Calculated properties

- CaY2Pd [P4/mmm, tetragonal], neutral Pd-site vacancy (V_Pd), 32-atom supercell, elemental reference states: N12 (remark: doubtful: it includes the strain energy of another functional's geometry) defect formation energy 2.34 eV
- ScVAu4 [P4/mmm], Ag substituting for Au (next to 5 Au, 4 Sc and 1 V), 1 in 16: HSE06 (remark: doubtful: the cells may be in different spin or electronic states, so their differences needn't come from the stated change) substitution energy 0.79 eV